one-shot HSE06 on r²SCAN+rVV10 orbitals and geometries gives a free-standing (112) film of 8 cation layers cut from tetragonal (P42/nmc) HfO2 (indexed on a 3.6 × 3.6 × 5.2 Å cell, with 1 HCl taken up on each face per 36 Å² cell) (remark: not checked against measurements; the bare film is only metastable; it may have no barrier to the lower form; only metastable) an energy change from the bare film (per HCl taken up, negative if favorable) of -2.827 eV.
LDA on r²SCAN+rVV10 geometries predicts that a slab model of the orthorhombic Pca21 ZrO₂ (001) surface (free-standing, 6 cation layers) (c as the polar axis, negative surface decorated with H⁺ and positive surface with OH⁻, 2 of each per 1×2 cell of area 53 Å²) (remark: not checked against measurements; rough, as the bare film leaves this phase) has an energy change from the bare film (per pair of charges put on the faces, taking up H2O, negative if favorable) of -1.630 eV.
HSE06 on r²SCAN+rVV10 geometries predicts that a slab model of the orthorhombic Pca21 Hf₀.₅Zr₀.₅O₂ (010) surface (free-standing, 6 cation layers) (polarization along c, alternating Hf/Zr cation planes, 27 Å² surface cell with 1 O added per face in a peroxo configuration) (remark: not checked against measurements; the bare film is only metastable) has an energy change from the bare film (per O added as a peroxide, taking up O2, negative if favorable) of 0.240 eV and a change in ionisation energy from the bare film (from the bulk band edge, mean of both faces) of 0.01 eV.